DFT results

Crystal & Space group & Case & Method & Remark & Result \\
\hline
cubic TaAu$_{3}$Se$_{4}$ & No. 215 & Cd at the Au position, 1 out of 12 & r²SCAN & - & mean dopant-site bond length (CN = 4) 2.656 Å; volumetric strain based on volume per atom 2.438 % \\
orthorhombic PtPd$_{3}$La$_{4}$P$_{2}$As$_{2}$O$_{4}$ & No. 42 & - & HSE06 & - & near-Fermi-level density of states (DOS, window half-width ≈ 0.4 eV) 0.261 states/eV per atom \\
tetragonal Al$_{6}$GaAs$_{7}$ & No. 119 & neutral vacancy on the As sublattice (site 2 of 4), 28-site supercell, all Δμ = 0 relative to the elemental phases & r²SCAN & - & E$_{form}$ 4.28 eV \\
MnFe2Ge & - & (110) film, about 8 Å thick, with Co for the outermost Fe & PBEsol+DMFT & - & maximum dynamically screened moment of a d shell in the paramagnetic state 3.367 Bohr magnetons; instantaneous d-shell moment (maximum over sites) 3.548 Bohr magnetons \\
Zr2PtSi2Ge & Pmn21 & (100) surface, 6.0 Å film & PBEsol & - & near-Fermi-level density of states (DOS, window half-width ≈ 0.2 eV) 0.594 states/eV per atom \\
orthorhombic Al$_{5}$NiCo$_{2}$Ru$_{2}$ (010) & No. 38 & 8.1 Å thick film & HSE06 & doubtful & electron work function 4.76 eV \\
orthorhombic La$_{5}$Si$_{3}$O & No. 69 & N at the O position, 1 out of 4 & HSE06 & doubtful: the cells may differ in a second way, such as a distortion that only some of them made, so their differences needn't come from the stated change & near-Fermi-level density of states (DOS, window half-width ≈ 0.4 eV) 0.594 states/eV per atom \\
tetragonal Sn$_{6}$Ru$_{4}$Ce & No. 121 & - & HSE06 & - & calculated electronic band gap 0.23 eV \\
NaSe & P63/mmc & - & PBEsol+D3 & - & m$_{e}$* 0.22 m₀ \\
monoclinic BiHfSr$_{2}$O$_{6}$ (010) & No. 14 & 6.0 Å thick film & r²SCAN & doubtful: a missing or small moment may come from starting with too little spin, or none & calculated electronic band gap 0.00 eV \\
Ca3Ir2Ga & R-3c & Ge substituting for Ga, 1 in 4 & r²SCAN & - & substitutional energy -0.37 eV \\
trigonal Al$_{2}$Zn$_{3}$Cu$_{4}$ (10$\bar{1}$0) & No. 164 & 14.3 Å thick film & SOGGA & doubtful: the cells may differ in a second way, such as a distortion that only some of them made, so their differences needn't come from the stated change & near-Fermi-level density of states (DOS, window half-width ≈ 0.2 eV) 0.304 states/eV per atom \\
PbSi5Ge6 & P3m1 & Bi substituting for Ge (site 2 of 6), 1 in 18 & HSE06 & - & near-Fermi-level density of states (DOS, window half-width ≈ 0.4 eV) 0.217 states/eV per atom \\
HfNbCS & P-6m2 & (11-20) surface, 6.6 Å film & PBEsol & - & electron work function 3.78 eV \\
orthorhombic CuSrO$_{2}$ & - & F at the O position (3-fold site), 1 out of 16 & SevenNet-0 (machine-learned potential) & - & substitutional energy -0.89 eV \\
reidite (ZrSiO4) & I41/a & S substituting for O, 1 in 16 & r²SCAN & - & substitutional energy 5.60 eV \\
monoclinic BaAs$_{3}$ (010) & No. 14 & 11.7 Å thick film & EV93 & - & electron work function 3.55 eV \\
TiPd4Ni3Ge4 & P-42m & (001) surface, 19.2 Å film & HISS & - & calculated electronic band gap 0.00 eV \\
orthorhombic Ti$_{4}$GeN$_{2}$O & No. 38 & - & HSE06 & - & volume 11.1 Å³ per atom \\
Cu3Au-type Pt$_{3}$Mn & - & Mg at the Pt position, 1 out of 24 & PBEsol & - & substitutional energy -0.82 eV \\
Ba4TeI4 & C2/m & - & r²SCAN & - & minimum atomic pair distance r$_{min}$ 3.378 Å \\
monoclinic Ga$_{5}$Mg & No. 12 & - & r2SCAN+rVV10 & - & near-Fermi-level density of states (DOS, window half-width ≈ 0.4 eV) 0.343 states/eV per atom \\
monoclinic Sc$_{4}$TeSe$_{5}$ & No. 5 & - & SevenNet-l3i5+D3(BJ) (machine-learned potential) & - & VRH shear modulus G 22.37 GPa; E$_{Hill}$ 60.49 GPa; frequency of the highest optical mode at Γ in the computed cell 281.8 cm-1; formation energy referenced to the R$\bar{3}$c phases of Sc$_{2}$Te$_{3}$ and Sc$_{2}$Se$_{3}$ 4.574 meV/atom; Hill-averaged Poisson ratio 0.352; longitudinal sound velocity v$_{l}$ (polycrystalline) 4.542 km s⁻¹ \\
triclinic W$_{2}$Ta$_{2}$S$_{7}$Te & No. 1 & neutral vacancy on the W sublattice (5-fold site), 24-site supercell, all Δμ = 0 relative to the elemental phases & PET-OMat-S (machine-learned potential) & doubtful: it includes the strain energy of another functional's geometry & E$_{form}$ 4.07 eV \\